Calculated properties

According to HSE, O-deficient site (V_O) with 2 H added, close to the a-Al2O3/a-SiO2 interface (2.1 Å into the a-Al2O3 from interface 1) (remark: one site in one model; a metastable level; this method missed its lab check) has a Fermi level above the amorphous Al2O3 VBM at which charge states +2 and +1 have equal formation energy of 4.56 eV and a Fermi level above the amorphous Al2O3 VBM at which charge states +1 and 0 have equal formation energy of 1.73 eV.